First-principles data

Crystal & Space group & System & Theory & Theoretical energy gap [eV] \\
\hline
LuInOSe2 & P4/nmm & - & HSE06 & 1.45 \\
C3H6NSb & C2/c, #15 & at a pressure of 3 GPa & DD-RSH-CAM & 5.18 \\
BaMoS3 & Pm-3m & - & PBEsol+DMFT & 0.00 \\
Co4Mn2SiGe & P4/mmm, #123 & - & r2SCAN & 0.00 \\